At the RPBE level, an isolated tungsten adatom on the (111) surface of iridium subjected to 1.5% tensile biaxial strain (remark: not checked against measurements) shows a hopping diffusion barrier in the easiest direction of 0.658 eV.
At the r2SCAN molecular dynamics level, one impact of a neutral 35 eV Ar atom on Si$_3$N$_4$ (amorphous, rearranged, with NH$_2$ and NH) (incident along the normal, aimed at a point 0.1 Å from the highest Si atom, on a line that passes 0.60 Å from H 0.7 Å above the top and 0.66 Å from N at the top, slab at 0 K) (remark: not checked against measurements; one trajectory, not a mean; a learned potential made the glass) shows an exit angle of the reflected Ar (from the normal) of 20 degrees and a scattering angle of the reflected Ar (from its incident direction) of 160 degrees.
According to a mean-field microkinetic model on rev-vdW-DF2 (worse than guessing on published processes), thermal ALD of Co on Co(0001) from Co(acac)2, then chd (doses: 10 Pa for 2 s then 100 Pa for 10 s, with 5 s purges, acac: acetylacetonate, chd: 1,3-cyclohexadiene) (remark: this model missed its lab check; may miss an oxide, with no Hubbard U; the model has no sink for the precursor's carbon, so any that stays limits growth; saturation is unsure, as dense layers rebuild the surface; no growth of Co, with solid C favoured; that may be false, as this functional puts deposition too far uphill) has a net Co growth per cycle (100 °C) of 0.0062 atoms/nm², a net Co growth per cycle (200 °C) of 0.00 atoms/nm², a net Co growth per cycle (300 °C) of 0.00 atoms/nm² and a net Co growth per cycle (400 °C) of 0.00 atoms/nm².
At the r2SCAN level, scandium incorporated on the aluminum sublattice in ordered AlSb$_{0.125}$As$_{0.875}$ in F$\bar{4}$3m (ordered alloy, 16e Wyckoff site, 4-fold As coordination, average bond length 2.48 Å) shows a distance from the Sc atom to its nearest neighbour, As (charge 0) of 2.62 Å and a displacement of the Sc atom from the lattice site (charge 0) of 0.04 Å.
At the ωB97M-V/SMD//B3LYP-D4 level, the third transition state in the aqueous cleavage of the Si-N bond of Si(CH3)(OH)2-NHSiH3 (a cluster model of SiCN) by F⁻ with NH4⁺ (3 further explicit waters, etchant at 1 mol/L, its parts already together, associative path; at this point: Si-N breaks) shows a Si-N Wiberg bond order (bond to the leaving group) of 0.18, an intrinsic atomic orbital charge on the central Si of 1.84 e and an intrinsic atomic orbital charge on the leaving N of -0.97 e.
According to rev-vdW-DF2, CH$_2$CH$_2$OH on Ru(0001) with 0.6 p-cymene nm⁻² preadsorbed (1.59 nm² cell, cymene: p-cymene) (remark: this method missed its lab check on clean surfaces; the clean surface's cell may differ in width) has a change in adsorption energy from the clean surface (positive if weaker) of 0.18 eV.
According to r2SCAN+rVV10, a surface Zn atom (bonded to 3 O, and to Cl of the adsorbate; 1.6 Å below the adsorbate-free surface's top heavy atom) beside reacted SiMe3Cl (split into C3H10OSi (with OH from the slab, with no bond to the surface) and Cl (on Zn)) on hydroxylated wurtzite ZnO(10$\bar{1}$0) bearing terminal OH, bridging OH and H$_2$O at 3.0, 3.0 and 3.0 per nm² respectively (coverage 0.75 × 10¹⁴ cm⁻²) (remark: other products may be lower) has a shortest bond length Zn-O of 1.95 Å, a longest bond length Zn-O of 2.01 Å and a bond length Zn-Cl (to the adsorbate) of 2.24 Å.
At the HSE06 (partly with r2SCAN force constants) + T-matrix and Boltzmann transport level, gold incorporated on the indium sublattice in GaInZnO$_4$ in R3m (single-mode RTA at T = 300 K, ordered approximant, net defect charge +2 e, 1×10²⁶ defects/m³, e-ph scattering omitted) (remark: the same calculation in r2SCAN missed its lab check on dopants that give free carriers; the defect's scattering is probably a little low; the change in the bonds probably reaches beyond the atoms calculated; the real, disordered material conducts heat much less well) shows a phonon mean free path (below which 50% of the heat is carried) of 200 nm.
At the r2SCAN+rVV10 level, the reaction Si-O + NH3 → Si-NH2 + H-O of one molecule with one Si-O bond in TiSi$_2$O$_6$ (amorphous) (at a single typical bond 1.63 Å long, where the attacked silicon has 4 Si–O bonds and the leaving oxygen has 2 O–Si bonds 126° apart, ahead of the molecule's arrival) (remark: a learned potential made the glass) shows a Bader charge of the attacked Si of 3.25 e and a Bader charge of the leaving O of -1.63 e.
According to r2SCAN+rVV10, ruthenium incorporated on the zinc sublattice in ordered Mg$_{0.5}$Zn$_{0.5}$Se in P$\bar{4}$m2 (alloy with an ordered atomic arrangement) has a distance from the Ru atom to its nearest neighbour, Se (charge +1) of 2.42 Å, a displacement of the Ru atom from the lattice site (charge +1) of 0.14 Å, a distance from the Ru atom to its nearest neighbour, Se (charge 0) of 2.56 Å, a displacement of the Ru atom from the lattice site (charge 0) of 0.00 Å, a distance from the Ru atom to its nearest neighbour, Se (charge -1) of 2.56 Å and a displacement of the Ru atom from the lattice site (charge -1) of 0.00 Å.
According to HSE06, the complex formed by aluminum incorporated on the zirconium sublattice and tungsten incorporated on the hafnium sublattice in ordered Hf$_{0.5}$Zr$_{0.5}$O$_2$ in Pc (polar orthorhombic phase, Hf and Zr in alternate (001) planes, charge -3, spin 1, about C1 symmetry, nucleus: O with 1 Al at 1.83 Å, 1 W at 2.09 Å and 1 Zr at 2.12 Å, 2.09 Å from the atom with the most spin) has a principal ¹⁷O hyperfine value (smallest in size) of 3.79 MHz, a principal ¹⁷O hyperfine value (middle in size) of -4.26 MHz, a principal ¹⁷O hyperfine value (largest in size) of -13.9 MHz and a core-polarization part of the isotropic ¹⁷O hyperfine coupling of 4.10 MHz.
According to DD-PBE0 on HSE06 geometries, the complex formed by germanium incorporated on the zirconium sublattice and yttrium incorporated on the zirconium sublattice in monoclinic ZrO$_2$ in P2$_1$/c (charge 0, spin 1/2, about C1 symmetry, nucleus: Y with 7 O at 2.16 to 2.59 Å, part of the defect, 4.55 Å from the atom with the most spin) (remark: a lower, rearranged state exists; the isotropic part lacks core polarization) has an isotropic ⁸⁹Y hyperfine coupling a of -5.67 MHz and an axial ⁸⁹Y hyperfine coupling b (A∥ = a + 2b) of -1.40 MHz.
According to LAK on r2SCAN geometries, an O atom (neighbours Ga at 1.87 Å (which has 4 O), In at 2.11 Å (5 O), In at 2.19 Å (6 O); 2.53 Å from the defect) at an O vacancy (charge +2; the missing O was bonded to 3 Ga; nearest metals Ga at 1.9 Å, Ga at 2.2 Å, Ga at 2.6 Å, In at 2.8 Å and Ga at 3.1 Å) in amorphous In-Ga oxide (In:Ga = 1:2) (remark: such values missed their lab check; a learned potential made the glass; includes a lasting rearrangement of the glass) has a quadrupole coupling C_Q of ¹⁷O of 4.20 MHz and a field-gradient asymmetry η of 0.22.
At the r2SCAN+rVV10 level, substitutional As on the Ga site in freestanding GaSe monolayer (remark: not checked against measurements) shows a formation energy when neutral (from solid As and solid Ga) of 2.46 eV.
At the r2SCAN level, an O atom (bonded to 3 In and 1 Zn; 3.21 Å from the defect) at an O vacancy holding one H (charge -1; as H on metal; the missing O was bonded to 2 In and 2 Zn; nearest metals Zn at 2.1 Å, Zn at 2.2 Å, In at 2.5 Å, In at 2.5 Å and In at 3.2 Å) in a-InZnO (In:Zn = 2:1) (remark: such values missed their lab check; a learned potential made the glass; the structure isn't a minimum in HSE06; it may ionize in a larger cell; metals trap two of the electrons, and in HSE06 such forms are almost never as stable as charge +1; includes a lasting rearrangement of the glass) shows a quadrupole coupling C_Q of ¹⁷O of 2.61 MHz and a field-gradient asymmetry η of 0.72.
According to PBEsol, a perovskite (BaTiO$_3$)_8 cell with Bi occupying 1 and Na occupying 1 of the Ba positions (lowest-energy config. found, stress = 0, SG Cm, pseudocubic a ≤ b ≤ c) (remark: the same calculation in r2SCAN+rVV10 missed its lab check; functionals give different space groups; the cell is polar, so this may be a frozen ferroelectric's response) has a soft-mode frequency along a of 53 cm-1, a soft-mode frequency along b of 53 cm-1, a soft-mode frequency along c of 167 cm-1, a soft-mode share of the ionic permittivity along a of 0.35, a soft-mode share of the ionic permittivity along b of 0.35 and a soft-mode share of the ionic permittivity along c of 0.32.
At the HSE06-D3(BJ)//r2SCAN+rVV10 with a CCSD(T) cluster correction level, the etch step (*Ge)SiH2Cl + HCl(g) → *GeH + SiH2Cl2(g) (HCl breaking the last Si-Ge back bond) on H-terminated Ge(111) (one H per surface Ge atom) (1.25 nm² slab model) (remark: not checked against measurements) shows an adsorption energy before reaction (negative if bound) of -0.20 eV, a reaction energy (from the separated reactants to the separated products) of -0.39 eV, a reaction energy (from the separated reactants to the adsorbed products, before desorption) of -0.69 eV and a desorption energy of the gaseous product of 0.30 eV.
According to rev-vdW-DF2, MoO$_2$Cl$_2$(a) → MoOCl$_2$(a) + O(a) on Si-terminated t-MoSi$_2$(112) predosed to a coverage of 4.8 Cl atoms/nm² (lateral cell area: 1.24 nm²) (remark: the saddle has no imaginary mode on a rigid slab; the surface itself rearranges; the layer rearranges into a higher form than its reference, and a lower one may exist) has a zero-point correction to the forward barrier of -0.02 eV.
According to PBEsol ΔSCF on r2SCAN+rVV10 geometries, a Si atom (bonded to 2 H and 2 I) of intact adsorbed SiH2I2 on amorphous Al$_2$O$_3$ surface at a coverage of 7.2 F atoms per nm² (coverage 0.90 × 10¹⁴ cm⁻²) (remark: not checked against measurements; one small patch, and a learned potential made the glass; the surface is metastable, as it has a lower form) has a core-level Si 2p3/2 binding-energy shift (relative to Si bonded to 2 H and 2 I in gaseous SiH2I2) of 0.04 eV.
At the LAK on r2SCAN+rVV10 geometries level, Cd-doped γ-InSe (space group R3m), 2% Cd on the In sublattice, 3.4×10²⁰ cm⁻³ (bulk layered crystal, periodic neutral dopants, site beside 3 Se and 1 In (upper half of its layer, along z), undoped r2SCAN+rVV10 lattice, site symmetry 3m, no SOC) (remark: the same calculation in HSE06 missed its lab check; another form is close in energy, and other methods may prefer it) shows an optical effective mass along c (undoped host with as many holes in rigid bands) of 0.219 m_e and an optical effective mass perpendicular to c (undoped host with as many holes in rigid bands) of 1.44 m_e.
According to HSE06, Li on Al's site next to Zn on Al's site in wurtzite AlN in P63mc (charge -1, spin 1, about Cs symmetry, nucleus: N with 3 Al at 1.85 to 1.86 Å and 1 Zn at 2.04 Å, 5.19 Å from the atom with the most spin) has a net p spin on the atom (in its PAW sphere) of 0.060 electrons.
At the PBEsol on r2SCAN+rVV10 geometries level, a free-standing (010) film of 6 cation layers cut from polar orthorhombic (Pca21) ZrO2 (polar axis c, 2×1 cell, bare, doped with 1 Ge for Zr per 54 Å² cell, dopants in the second cation layer) (remark: the same calculation in r2SCAN+rVV10 missed its lab check) shows a segregation energy from the film's middle (negative if favorable) of -0.325 eV per Ge.
At the HSE06 level, the potassium interstitial in wurtzite CdSe in P6$_3$mc (remark: a lower state may be missing; this method missed its lab check) shows a highest stable charge of 1 e and a lowest stable charge of 0.00 e.
According to PBEsol on HSE06 geometries, interstitial H (charge 0; spin moment 1 μB; 0.1 Å into the Si from the interface; nearest its centre are H at 0.0 Å, Si at 1.5 Å and Si at 2.3 Å) in a stack of SiO$_2$/Si(001) stack (structure 2) (remark: atoms' shifts narrowly missed their lab check; one small model of the interface) has an initial-state Si 2p binding-energy shift caused by the defect (one atom 1.5 Å from the defect's centre) of -0.34 eV, an initial-state Si 2p binding-energy shift caused by the defect (one atom 2.3 Å from the defect's centre) of -0.12 eV, an initial-state O 1s binding-energy shift caused by the defect (one atom 2.5 Å from the defect's centre) of -0.02 eV, an initial-state O 1s binding-energy shift caused by the defect (one atom 2.6 Å from the defect's centre) of 0.03 eV, an initial-state O 1s binding-energy shift caused by the defect (one atom 2.9 Å from the defect's centre) of 0.02 eV and an initial-state O 1s binding-energy shift caused by the defect (one atom 3.0 Å from the defect's centre) of -0.03 eV.
According to transition-state theory on r2SCAN+rVV10, one H2 molecule in Y$_2$O$_3$ (amorphous) (at one cell's bottleneck, in a ring of 3 Y and 3 O atoms, centred 1.68 Å from the nearest atom of the undisturbed glass, closest contact H to O 1.62 Å) (remark: not checked against measurements; a learned potential made the glass; bonds of the glass change; for the intact gas, which may also react with the glass; counted from a lower form of the glass; a lower path may be missing; uncertain by an order of magnitude or more; a real film may be far more permeable) has a log10 of the permeability in mol/(m s Pa) (that cell's, dilute gas, 25 °C) of -47.4, a log10 of the permeability in mol/(m s Pa) (that cell's, dilute gas, 200 °C) of -34.9 and a log10 of the permeability in mol/(m s Pa) (that cell's, dilute gas, 400 °C) of -28.6.
At the r2SCAN + T-matrix and Boltzmann transport level, the chromium interstitial in 4H-SiC in P6$_3$mc (4H, defect charge +1, N$_{unpaired}$ = 1, free carriers ignored, 1e20 cm^-3 defects, mean over all directions) (remark: this method missed its lab check on dopants that give free carriers; the defect's scattering is probably a little low; leaves out scattering by the defect's spin or reorientation) shows a lattice thermal conductivity at 200 K of 388 W/(m K), a lattice thermal conductivity at 400 K of 161 W/(m K) and a lattice thermal conductivity at 600 K of 107 W/(m K).
At the r2SCAN+rVV10 level, o-Hf$_{0.5}$Zr$_{0.5}$O$_2$ (Pca2_1) anion-doped with Se on 1.56% of the anion sublattice (zero external stress, single Hf$_{16}$Zr$_{16}$O$_{63}$Se SQS cell, concerted ferroelectric switching via tetragonal geometry) (remark: not checked against measurements; the tetragonal structure is distorted) shows a switching barrier of 71.7 meV per formula unit, an energy of the reversed state relative to the start, with the dopants left in place of 4.2 meV per formula unit and a spontaneous polarization (half the charge switched along c) of 54.5 μC/cm².
According to rev-vdW-DF2, W(C$_2$H$_4$)Cl$_5$(ads) on W(110) (remark: this method missed its lab check; some starts fell apart, so it may be short-lived) has a formation energy (against W(s), CH4(g), HCl(g) and H2(g)) of -2.28 eV.
At the HSE06 level, As on In's site near the interface of HfO2 on In-terminated InAs(001) (6.7 Å into the InAs from interface 2, the lower cation-terminated (001) face of InAs against HfO2, at a site bonded to 4 As) (remark: one site in one model; this method missed its lab check) shows an effective correlation energy U (charge +1) of 0.26 eV.
At the LAK on r2SCAN geometries level, an O atom (bonded to 4 Zn at 1.95 to 2.14 Å) in amorphous Ga-Zn oxide (Ga:Zn = 1:5) (defect-free, quenched sample 5) (remark: such values missed their lab check; a learned potential made the glass) shows a quadrupole coupling C_Q of ¹⁷O of 1.52 MHz.
According to DD-PBE0 on HSE06 geometries, the complex formed by nitrogen incorporated on the arsenic sublattice and sulfur incorporated on the arsenic sublattice in zinc-blende GaAs in F$\bar{4}$3m (charge state 0, total spin 1/2, point group approx. Cs) (remark: this charge is never the stable one; probably depends on the cell's size) has a net spin on all the As atoms of 0.34 electrons, a net spin on all the Ga atoms of 0.53 electrons, a net spin on all the N atoms of 0.08 electrons and a net spin on all the S atoms of 0.05 electrons.
According to HSE06, Al on Sn's site next to Sb on Sn's site in rutile SnO2 in P42/mnm (charge +1, spin 1/2, about C1 symmetry, nucleus: Al with 6 O at 1.85 to 2.12 Å, part of the defect, 2.12 Å from the atom with the most spin) has a quadrupole coupling eQVzz/h of ²⁷Al of -3.69 MHz, a field-gradient asymmetry η of 0.72, a net spin on the atom (in its Voronoi cell) of -0.007 electrons, a net s spin on the atom (in its PAW sphere) of -0.001 electrons, a net p spin on the atom (in its PAW sphere) of -0.003 electrons and a net d spin on the atom (in its PAW sphere) of -0.002 electrons.